Simulation summary

IrAgCuAl9 [P4mm]
functional: MACE-MPA-0 (machine-learned potential)
remark: without LO-TO splitting
ω_max(Γ): 317 cm⁻¹

orthorhombic Ga₄P₂AsSb [Pmm2, #25]
functional: DFT-LDA
effective mass of electrons: 0.05 m0

monoclinic ZrTi₂NbSi₈ [Pm, #6], +2% axial strain along [100] at fixed cross-section
functional: PET-OMAD-S (machine-learned potential)
strain energy E_s: 4.147 meV per atom
applied uniaxial stress (σ > 0 for tension): 4.434 GPa

rhombohedral Sr₃CoNiO₆ [R-3c, #167]
functional: r²SCAN
magnetization M: 0.27 Bohr magnetons per atom

In₄Se₃S, 2D sheet, strained +1.6% along both in-plane axes
functional: SCAN
calculated E_g^dir: 1.669 eV

PbSrTi2O6 [P4mm]
functional: GGA-PBEsol
V/N: 12.0 Å³/atom

tetragonal BaGe₂P₂ [I4/mmm, #139]
functional: PET-MAD-S 1.6 (machine-learned potential)
softest optical mode frequency at q = 0 (negative if unstable): 31.99 cm⁻¹

orthorhombic Mn₂AlO₄ [Imma, #74], (001) biaxial strain, ε = +0.5%
functional: GGA-PBE
strain energy E_s: 0.400 meV per atom
mean in-plane normal stress in the tension-positive convention: 1.255 GPa